formula	system	functional	remark	density of states within about 0.2 eV of the Fermi level [states/eV per atom]	spin polarisation near the Fermi level [%]	largest spin moment on one atom [μB]
Pd8MnV2	slab cut parallel to the (100) plane, thickness t ≈ 13 Å (ordered-cell indices), Ni substitution at the outermost Pd sites	r²SCAN	doubtful	0.730	39.08	4.253